Computed values

compound & space group & system & functional & remark & result \\
\hline
hexagonal La$_{2}$O$_{3}$ & - & F-Al pair (F$_{\mathrm{O}}$–Al$_{\mathrm{La}}$), charge +1, on the O site with 6 La at 2.73 Å, atom: O with 1 Al at 1.80 Å and 3 La at 2.53 to 2.69 Å, 1.8 Å from the defect & r²SCAN ΔSCF & such values missed their lab check & oxygen 1s core-electron binding energy minus its value at the same site in the defect-free lattice 0.51 eV; ΔE$_{B}$(O 1s) relative to the perfect-crystal O site average 0.64 eV; initial-state contribution to the O 1s core-level shift relative to the same site in the perfect crystal 0.20 eV; final-state relaxation contribution to the O 1s BE shift from the perfect-lattice value at the same site 0.31 eV \\
interfacial diffusion of Ta at the Mo(110)/β-Si$_{3}$N$_{4}$(0001) coincidence interface & - & near-coincidence 15:2 cell, rotated through 19.5°, Si$_{3}$N$_{4}$ layer under 3.6% and 1.5% in-plane strain & RPBE & the same calculation in r2SCAN missed its lab check; an idealized interface & Ta_Mo–V_Mo pair migration barrier along [$\bar{1}$11] 2.99 eV; Ta_Mo–V_Mo pair migration barrier along [1$\bar{1}$2] 2.99 eV; migration activation energy E$_{m}$ of interstitial(cy) Ta parallel to [$\bar{1}$11] 4.51 eV; migration activation energy E$_{m}$ of interstitial(cy) Ta parallel to [1$\bar{1}$2] 4.36 eV \\
Ni3Si & Pm-3m & Cd migration by the interstitial mechanism & RPBE on r²SCAN geometries & not checked against measurements & E$_{m}$ (3D) 1.75 eV; formation energy of the highest transition state for Cd migration, referenced to bulk Cd 6.50 eV \\
the reaction CH3N(CH2)CH2* → CH3N(CH)CH2* + H* on Al-terminated Ni2Al3(10-11) & - & - & rev-vdW-DF2 & - & stretched C-H bond length in the TS geometry (bond breaking) 1.64 Å; magnitude of the imaginary frequency at the transition state in the rigid-slab approximation 592 cm^-1; Bader charge on the adsorbate in the transition state (net) -1.52 e; E$_{ZPE}$(TS) − E$_{ZPE}$(IS) -0.17 eV \\
α-cristobalite SiO$_{2}$(101) surface with 4.9 F atoms per nm² & - & Zr atom (in C9H17N2Zr; bonded to 2 N and 5 C, and to F of the surface) of reacted ZrCp(NMe2)3 (split into C9H17FN2Zr (with F from the slab, with no bond to the surface) and C2H6N (on Si)), surface coverage 0.61 nm⁻² & HSE06 ΔSCF on r²SCAN+rVV10 geometries & not checked against measurements; other products may be lower; less sure for a transition metal in a compound & Zr 3d5/2 core-level binding-energy shift relative to Zr bonded to 3 N and 5 C in gaseous ZrCp(NMe2)3 1.00 eV \\
amorphous ternary oxide containing gallium and zinc in a mole ratio of 1 to 1 & - & Ga atom (neighbours O at 1.80, 1.80, 1.87 and 1.88 Å; nearest metal Zn at 2.73 Å; 3.31 Å from the defect) at interstitial H (charge +1; as a hydroxyl; nearest metals Zn at 2.4 Å, Zn at 2.4 Å, Zn at 2.6 Å, Ga at 2.7 Å and Zn at 2.7 Å) & r²SCAN & such values missed their lab check; a learned potential made the glass; includes a lasting rearrangement of the glass & ⁷¹Ga quadrupole coupling C_Q (eQV_zz/h) -20.4 MHz; electric-field-gradient (EFG) asymmetry η 0.22 \\
amorphous ternary oxide containing indium and zinc in a mole ratio of 1 to 2 & - & In atom (bonded to 5 O; 2.29 Å from the defect) at an O vacancy (charge 0; the missing O was bonded to 2 In and 2 Zn; nearest metals Zn at 2.1 Å, Zn at 2.2 Å, In at 2.3 Å, In at 2.6 Å and Zn at 3.3 Å) & LAK on r²SCAN geometries & such values missed their lab check, which had only other elements; a learned potential made the glass & C_Q (e²qQ/h) of ¹¹⁵In -273 MHz \\
pristine Mo(110) slab & - & band of the C-C stretch of CH bonded to two C and Mo (mixed with the C-C stretch of CH bonded to two C and two Mo; bend of CH bonded to two C and two Mo; one mode per cell) at the reacting site after the step RuCp2 → Ru(C5H5)* + C5H5*, supercell cross-section 1.1 nm² & GGA-PBEsol & the product may have lower forms & avg. bond length (stretching bonds) 1.446 Å \\
elementary step HCOOH* → HCOO* + H* on CO-covered Ir(111) with 7.8 preadsorbed CO per nm² & - & cell cross-section 1.03 nm^2 & rev-vdW-DF2 & the layer rearranges into a higher form than its reference, and a lower one may exist & stretched O-H bond length in the TS geometry (bond breaking) 1.51 Å; magnitude of the imaginary frequency at the transition state in the rigid-slab approximation 369 cm^-1; Bader charge on the adsorbate in the transition state (net) -0.31 e; E$_{ZPE}$(TS) − E$_{ZPE}$(IS) -0.17 eV \\
zero-bias junction of w-Al$_{0.67}$Sc$_{0.33}$N(0001) with Ti-terminated TiN(111) on both sides & - & 8 cation planes thick, ordered alloy with zigzag chains of the rarer cation, rock-salt TiN strained to fit the film, abrupt single-domain model, with W in place of the metal of the electrode's first plane at its top interface & PBEsol on r²SCAN+rVV10 geometries & not checked against measurements; the electrode is strained by up to 5.6%; an electrode reconstructed; such voltages were far off in lab checks, mostly with the wrong sign & built-in voltage V$_{bi}$ (top minus bottom electron barrier, D = 0) -0.10 V \\
dopant–vacancy pair (Mn on Ti, vacancy on O) at the 180° domain wall parallel to (100) in tetragonal BaTiO$_{3}$ & - & a and b fixed to SrTiO$_{3}$, charge state 0, defect sites at (0.5, 0.5, 0.5) and (0.5, 0.5, 0) in the non-polar parent cell, 65 Å² of wall per defect & HSE06 on r²SCAN+rVV10 geometries & not checked against measurements; the defect partly reverses its neighbours & trapping energy of the defect at the domain wall, positive if attractive 0.043 eV; absolute domain-to-domain energy difference of the defect 0.022 eV \\
Ge & - & substitutional Mn impurity (Mn$_{\mathrm{Ge}}$), charge state 0, 3 unpaired spins, defect concentration 1e20 cm⁻³ & PBEsol (partly with r²SCAN force constants) + T-matrix and Boltzmann transport & the same calculation in r2SCAN missed its lab check; leaves out scattering by the defect's spin or reorientation; from a small supercell, whose images affect the defect strongly; the host's gap nearly or wholly closes in this functional & lattice thermal conductivity κ$_{L}$ at room temperature in the mass-only approximation for defect scattering 49.1 W/(m K); κ$_{L}$ (300 K, defect IFC perturbation only) 23.3 W/(m K) \\